We ran HSE06 hybrid DFT on Ir₈In₇K₁₅O₃₀ (space group Cm, #8) and found that its calculated least direct gap is 2.78 eV and its calculated band gap with spin-orbit coupling is 2.55 eV.